DFT results

BeB2C2 [Pmmn] | r²SCAN | electrons' distance to the next band at their edge 2.26 eV | holes' least distance to the next band, among the states near their edge 0.00 eV | hole mass in the lightest direction 0.46 mₑ | hole mass in the heaviest direction 44.82 mₑ | distance from the holes' edge to the other spin's 0.00 eV | holes' distance to the next band at their edge 0.03 eV